- CrW2, (101)-oriented film, approx. thickness: 12 Å, orientation: {310} (parent cubic basis): rMS-RPBEl mean density of states in a window of roughly ±0.2 eV centred on EF 0.704 states/eV per atom
- MoPd2Ge3 (space group Pmc21), (110) surface, 10.0 Å film: r²SCAN+SOC mean density of states in a window of roughly ±0.2 eV centred on EF 0.441 states/eV per atom